Computed values

trigonal F6 K1 Li1 Ru1 [#149]
functional: r2SCAN meta-GGA
formation energy relative to the convex hull: 20 meV atom⁻¹
crystal binding energy relative to isolated atoms: 4.12 eV atom⁻¹
ρ_calc: 3.17 g/cm³